DFT results

According to HISS, Rb3IrO4 in I4/mmm has a computed energy separation between the highest filled and lowest empty states of 2.343 eV and a highest spin magnetic moment among all atomic sites of 0.841 Bohr magnetons.